formula & space group & method & mean electron mass [m_e] \\
\hline
BiCu2VO6 & P-1 & r²SCAN & 5.20 \\
NiClF3 & P1 & r²SCAN+U+rVV10 & 17.00 \\
C24H26N4Ni2O16 & P-1 & r²SCAN+rVV10 & 17.00 \\
K4O8ScTl3 & R-3m & r²SCAN & 0.35 \\
LaNi2O4 & C2/c & r²SCAN+U & 0.86 \\
Cl2Te2U & C2/m & r²SCAN+rVV10 & 0.23 \\
Au2Cl3 & Fdd2 & r²SCAN+rVV10 & 5.80 \\
Ge2K3O7Sc & P6_3/mmc & r²SCAN & 0.56 \\
Bi2CrO6Pa & P1 & r²SCAN+U & 3.70 \\
C18H6F18N2 & P-1 & r²SCAN+rVV10 & 3.80 \\
GeP2Rb2 & Ibam & r²SCAN+rVV10 & 1.10 \\
Br6Pb5S2 & C2/m & r²SCAN+rVV10 & 0.51 \\
zeolite Li-A(BW) (LiAlSiO4·H2O) & - & r²SCAN & 0.52 \\
As2InKO7 & P-1 & r²SCAN & 0.46 \\
K2NiRh2Se6 & C2/m & r²SCAN & 0.70 \\
Ag2F6Hf & P-62m & r²SCAN & 0.56 \\